formula & space group & method & hole mass 21° off [11−1] [m_e] & hole mass 9° off [111] [m_e] & effective mass of holes at 25° to the bc-plane normal [m_e] \\
\hline
Cl8 K1 Sn2 V1 & #2 & r2SCAN+U+rVV10 & 2.0 & 3.2 & 7.3 \\